{"compound": "2H-MoS2", "space_group": "P63/mmc", "system": "F on S's site", "method": "HSE", "remark": "this method missed its lab check on levels", "zero-phonon line for electron capture in charge state +1 [eV]": 0.85, "classical barrier for nonradiative electron capture in the +1 charge state [eV]": 0.18, "emission peak energy for radiative electron capture in charge state +1 [eV]": 0.51}
{"compound": "TS2 of aqueous F⁻ etching of the Si-N bond in Si(OH)3-NHSiH3, a silicon nitride cluster", "system": "4 further explicit waters, etchant at 1 mol/L, associative path; at this point: H transfer", "method": "B3LYP-D4/C-PCM", "Si–N distance to the leaving group [Å]": 1.904, "imaginary-mode frequency νi (magnitude) [cm^-1]": 1028}
{"compound": "monoclinic HfO2", "space_group": "P2_1/c", "system": "complex formed by magnesium replacing hafnium and nitrogen replacing oxygen, charge 0, spin 1/2, on the O site with 3 Hf at a mean 2.08 Å, about C1 symmetry, nucleus: O with 3 Hf at 2.14 to 2.18 Å and 1 Mg at 2.29 Å, 2.67 Å from the atom with the most spin", "method": "r²SCAN on HSE06 geometries", "remark": "the sign means little, as η is near 1", "¹⁷O CQ [MHz]": -0.94}
{"compound": "Se-doped In2O3 (Ia-3, 9.5×10²⁰ cm⁻³, 3.12% of In sites substituted)", "system": "neutral dopant in a periodic supercell, site coordinated by 6 O, undoped r2SCAN lattice parameters, site symmetry 1, without SOC", "method": "LAK on r²SCAN geometries", "remark": "not checked against measurements; another form is close in energy, and other methods may prefer it", "EF − EC [eV]": 1.007}